Simulation summary

LiNbO3-type manganese metastannate, Ge atom occupying a Sn lattice site (Ge_Sn), 1/8 substitution by PBEsol → total spin magnetic moment of the cell 0.049 μ_B, max. atomic spin moment m_s 3.915 μ_B